DFT results

third transition state in the aqueous cleavage of the Si-N bond of SiF2-NH in the ring SiF2NH(SiH2NH) (a cluster model of silicon nitride) by water, 3 further explicit waters, in pure water, associative path; at this point: Si-N breaks by ωB97M-V/SMD//B3LYP-D4 => bond order (Wiberg) of the Si–N linkage to the departing fragment 0.22, central Si atomic charge (IAO) 1.95 e, intrinsic atomic orbital (IAO) charge of the departing nitrogen -0.99 e
second saddle point on the path by which water, aided by NH$_3$, cleaves the Si–N bond of the silicon nitride model compound Si(NHSiH$_3$)(OH)$_2$-NHSiH$_3$ in aqueous solution, 3 further explicit waters, etchant at 1 mol/L, associative path; at this point: H transfer by ωB97M-V/SMD//B3LYP-D4 => bond order (Wiberg) of the Si–N linkage to the departing fragment 0.51, central Si atomic charge (IAO) 1.78 e, intrinsic atomic orbital (IAO) charge of the departing nitrogen -1.07 e
seventh intermediate in the aqueous cleavage of the Si-N bond of Si(NH2)2F-N(SiH3)2 (a cluster model of silicon nitride) by water (helped by NH3), 3 further explicit waters, etchant at 1 mol/L, associative path; at this point: adduct by ωB97M-V/SMD//B3LYP-D4 => bond order (Wiberg) of the Si–N linkage to the departing fragment 0.35, central Si atomic charge (IAO) 1.79 e, intrinsic atomic orbital (IAO) charge of the departing nitrogen -1.08 e
fourth transition state in the aqueous cleavage of the Si-N bond of Si(OSiH3)(NH2)2-NHSiH3 (a cluster model of silicon oxynitride) by H2F3⁻, 3 further explicit waters, etchant at 1 mol/L, associative path; at this point: H transfer by ωB97M-V/SMD//B3LYP-D4 => bond order (Wiberg) of the Si–N linkage to the departing fragment 0.53, central Si atomic charge (IAO) 1.84 e, intrinsic atomic orbital (IAO) charge of the departing nitrogen -1.02 e
the third intermediate in the aqueous cleavage of the Si-N bond of SiF3-N(SiH3)2 (a cluster model of silicon nitride) by F⁻, 4 further explicit waters, etchant at 1 mol/L, associative path; at this point: adduct by ωB97M-V/SMD//B3LYP-D4 => bond order (Wiberg) of the Si–N linkage to the departing fragment 0.38, central Si atomic charge (IAO) 1.95 e, intrinsic atomic orbital (IAO) charge of the departing nitrogen -1.10 e, bond order (Wiberg) of the new Si–O linkage 0.58
the third transition state in the aqueous cleavage of the Si-N bond of SiCl(OH)2-NHSiH3 (a cluster model of nitride with leftover Cl) by HF with H3PO4, 3 further explicit waters, etchant at 1 mol/L, its parts already together, associative path; at this point: Si-F forms and 2 H transfers by ωB97M-V/SMD//B3LYP-D4 => bond order (Wiberg) of the Si–N linkage to the departing fragment 0.51, central Si atomic charge (IAO) 1.72 e, intrinsic atomic orbital (IAO) charge of the departing nitrogen -0.94 e, Si-F Wiberg bond order (forming bond) 0.15